## Ga₆P₃Sb₂As (space group P1, triclinic), neutral antimony vacancy (V_Sb), 48-atom cell, from the pure elements
PBE+D3(BJ) results
remark: doubtful: it includes the strain energy of another functional's geometry
energy of formation: 1.83 eV

## SnSiO₄ (space group C222₁, orthorhombic)
DFT (PBEsol) results
remark: without LO-TO splitting
ω_max(Γ): 1037 1/cm